- Zr$_{2}$Si$_{2}$TeSe (P4mm, tetragonal): LDA electronic density of states near the Fermi level (within about 0.4 eV) 0.215 states/eV per atom
- nickel indium phosphide (Ni$_{5}$InP) (P4/mmm, tetragonal): LDA electronic density of states near the Fermi level (within about 0.2 eV) 0.231 states/eV per atom